{"compound": "orthorhombic lead(II) chloride", "system": "biaxially strained by +4.5% in the (001) plane", "method": "GLLB-SC", "hole mass (harmonic mean over directions) [m_e]": 2.570}